DFT results

Task: estimate the r²SCAN result for a (001)-oriented surface of InTi$_{2}$ (Cmcm, orthorhombic) (12.0 Å slab).
Answer: ⟨d$_{NN}$⟩ 2.821 angstrom, slab thickness between the outermost nuclei 9.908 angstrom and minimum nearest-neighbour distance 2.779 angstrom

Q: What does HSE06 give for a (100)-oriented surface of ZnHg$_{2}$Te$_{3}$ (I$\bar{4}$m2, tetragonal) (9.0 Å slab)?
A: The ⟨d$_{NN}$⟩ is 2.704 angstrom, the slab thickness between the outermost nuclei is 7.349 angstrom and the minimum nearest-neighbour distance is 2.608 angstrom.

Q: What does HSE06 give for a (100)-oriented surface of CdPb$_{4}$Te$_{5}$ (C2/m, monoclinic) (11.6 Å slab)?
A: The ⟨d$_{NN}$⟩ is 2.973 angstrom, the slab thickness between the outermost nuclei is 11.05 angstrom and the minimum nearest-neighbour distance is 2.757 angstrom.

Task: estimate the r²SCAN result for a (110)-oriented surface of InMgSrBa (F$\bar{4}$3m, cubic) (11.7 Å slab).
Answer: ⟨d$_{NN}$⟩ 3.322 angstrom, slab thickness between the outermost nuclei 10.40 angstrom and minimum nearest-neighbour distance 3.119 angstrom

Q: What does r²SCAN give for a (010)-oriented surface of CuAgGeSe$_{3}$ (Cc, monoclinic) (6.0 Å slab)?
A: The ⟨d$_{NN}$⟩ is 2.392 angstrom, the slab thickness between the outermost nuclei is 4.771 angstrom and the minimum nearest-neighbour distance is 2.323 angstrom.

Q: What does r²SCAN give for a (10$\bar{1}$0)-oriented surface of MoHfSi (P$\bar{6}$2m, hexagonal) (12.1 Å slab)?
A: The ⟨d$_{NN}$⟩ is 2.582 angstrom, the slab thickness between the outermost nuclei is 10.61 angstrom and the minimum nearest-neighbour distance is 2.479 angstrom.

Task: estimate the PBEsol result for a (100)-oriented surface of TaHfC$_{2}$ (P4/nmm, tetragonal) (9.6 Å slab).
Answer: ⟨d$_{NN}$⟩ 2.175 angstrom, slab thickness between the outermost nuclei 8.032 angstrom and minimum nearest-neighbour distance 2.112 angstrom

Q: What does PBEsol give for a (110) film of NbWMo (about 8 Å thick ({10-10} on the underlying hexagonal axes), with Co for the outermost W)?
A: The ⟨d$_{NN}$⟩ is 2.506 angstrom, the thickness t measured between outermost atomic centres is 6.251 angstrom and the nearest-neighbour separation between a substitutional atom and the host film is 2.331 angstrom.

Q: What does r²SCAN give for the (10-11) surface of ScAl2Si2 (P-3m1) (9.3 Å film)?
A: The ⟨d$_{NN}$⟩ is 2.505 angstrom, the slab thickness between the outermost nuclei is 7.542 angstrom and the minimum nearest-neighbour distance is 2.410 angstrom.

Task: estimate the HSE06 result for the (010) surface of CdZnS2 (Cm) (5.9 Å film).
Answer: ⟨d$_{NN}$⟩ 2.348 angstrom, slab thickness between the outermost nuclei 4.311 angstrom and minimum nearest-neighbour distance 2.259 angstrom

Q: What does HSE06 give for a (010)-oriented surface of Ca$_{5}$SrSe$_{6}$ (C2/m, monoclinic) (6.3 Å slab)?
A: The ⟨d$_{NN}$⟩ is 2.941 angstrom, the slab thickness between the outermost nuclei is 4.342 angstrom and the minimum nearest-neighbour distance is 2.887 angstrom.

Task: estimate the r²SCAN result for the (001) surface of PtPd8Sn2 (Immm) (5.9 Å film).
Answer: ⟨d$_{NN}$⟩ 2.670 angstrom, slab thickness between the outermost nuclei 4.331 angstrom and minimum nearest-neighbour distance 2.641 angstrom

Task: estimate the r²SCAN result for a (100)-oriented surface of Mo$_{6}$Ti (Fmmm, orthorhombic) (7.8 Å slab).
Answer: ⟨d$_{NN}$⟩ 2.560 angstrom, slab thickness between the outermost nuclei 6.223 angstrom and minimum nearest-neighbour distance 2.442 angstrom

Task: estimate the HSE06 result for a (010)-oriented surface of ScCa$_{2}$SbO$_{6}$ (P2$_{1}$/c, monoclinic) (11.3 Å slab).
Answer: ⟨d$_{NN}$⟩ 2.023 angstrom, slab thickness between the outermost nuclei 10.36 angstrom and minimum nearest-neighbour distance 1.887 angstrom

Task: estimate the PBEsol result for the (100) surface of LaMnSi (P4/nmm) (6.0 Å film).
Answer: ⟨d$_{NN}$⟩ 2.506 angstrom, slab thickness between the outermost nuclei 4.474 angstrom and minimum nearest-neighbour distance 2.324 angstrom

Q: What does PBEsol give for a (11$\bar{2}$0)-oriented surface of MnAgSe$_{2}$ (R3m, rhombohedral) (7.3 Å slab) (remark: not the ground state)?
A: The ⟨d$_{NN}$⟩ is 2.455 angstrom, the slab thickness between the outermost nuclei is 5.890 angstrom and the minimum nearest-neighbour distance is 2.407 angstrom.

Task: estimate the PBEsol result for a (100) surface slab of TaVC$_{2}$ (thickness ≈ 13 Å, Nb substituted for the outermost V).
Answer: ⟨d$_{NN}$⟩ 2.095 angstrom, thickness t measured between outermost atomic centres 11.06 angstrom and nearest-neighbour separation between a substitutional atom and the host film 2.056 angstrom

Q: What does HSE06 give for a (001)-oriented surface of YSeO$_{3}$F (P2$_{1}$/c, monoclinic) (10.6 Å slab)?
A: The ⟨d$_{NN}$⟩ is 1.837 angstrom, the slab thickness between the outermost nuclei is 11.25 angstrom and the minimum nearest-neighbour distance is 1.665 angstrom.

Task: estimate the r²SCAN result for the (10-10) surface of LaCoZn (P-62m) (6.1 Å film).
Answer: ⟨d$_{NN}$⟩ 2.589 angstrom, slab thickness between the outermost nuclei 4.952 angstrom and minimum nearest-neighbour distance 2.512 angstrom

Task: estimate the HSE06 result for a (010)-oriented surface of Ag$_{2}$SiSe$_{3}$ (P2$_{1}$/c, monoclinic) (3.4 Å slab).
Answer: ⟨d$_{NN}$⟩ 2.330 angstrom, slab thickness between the outermost nuclei 1.855 angstrom and minimum nearest-neighbour distance 2.187 angstrom

Q: What does r²SCAN give for the (100) surface of UWC2 (Pnma) (11.2 Å film)?
A: The ⟨d$_{NN}$⟩ is 2.141 angstrom, the slab thickness between the outermost nuclei is 10.10 angstrom and the minimum nearest-neighbour distance is 1.965 angstrom.

Q: What does r²SCAN give for a (11$\bar{2}$0)-oriented surface of Al$_{6}$Cu$_{3}$Ir (P3m1, trigonal) (4.1 Å slab)?
A: The ⟨d$_{NN}$⟩ is 2.464 angstrom, the slab thickness between the outermost nuclei is 2.224 angstrom and the minimum nearest-neighbour distance is 2.437 angstrom.

Task: estimate the r²SCAN result for a (100)-oriented surface of WTa$_{4}$C$_{5}$ (C2/m, monoclinic) (4.5 Å slab).
Answer: ⟨d$_{NN}$⟩ 2.055 angstrom, slab thickness between the outermost nuclei 3.351 angstrom and minimum nearest-neighbour distance 2.015 angstrom

Q: What does r²SCAN give for a (100)-oriented surface of ZnCu$_{2}$O$_{3}$ (Pmmn, orthorhombic) (3.9 Å slab)?
A: The ⟨d$_{NN}$⟩ is 1.861 angstrom, the slab thickness between the outermost nuclei is 2.173 angstrom and the minimum nearest-neighbour distance is 1.825 angstrom.